Calculated properties

Task: estimate the r2SCAN, an upper bound result for ZnTiO3 [C2/m].
Answer: polar well depth 0.0 meV atom⁻¹ and polarisation switching energy barrier Eb 0.0 meV atom⁻¹

Q: What does r2SCAN, an upper bound give for wurtzite AlN [P63mc]?
A: The polar well depth is 112.2 meV atom⁻¹ and the polarisation switching energy barrier Eb is 119.1 meV atom⁻¹.